Computed values

K3BP2 in No. 15
functional: DFT (r2SCAN)
heat of formation: -0.55 eV/atom

BaCaPb in Pnma
functional: hybrid DFT (HSE06)
computed direct gap E_g,dir: 0.681 eV

BaY2Hg4 in No. 71
functional: DFT (r2SCAN)
cell volume per atom: 28.1 Å³ per atom

ordered In0.125Ga0.875Se0.875S0.125 in No. 156, pressure: 1.5 GPa
functional: rev-vdW-DF2
cell volume per atom: 24.0 Å³ per atom

C28H10F8Se4 in P21/c
functional: optB88-vdW
computed direct gap E_g,dir: 1.693 eV

Pd3Cu7 in C2/m, +1.2% uniaxial strain along [001]
functional: MEAM (force field)
elastic strain energy: 0.721 meV atom⁻¹
axial stress under uniaxial loading (tensile positive): 1.551 GPa

ordered Cs0.5K0.5InO in No. 8
functional: MACE-MPA-0 (machine-learned potential)
bulk modulus B: 14 GPa

RuPt in No. 123, shear strain of +2.25% between the [001] and [100] directions
functional: DFT-PBEsol
remark: without LO-TO splitting
highest phonon wavenumber at q = 0 (without LO–TO splitting): 216 1/cm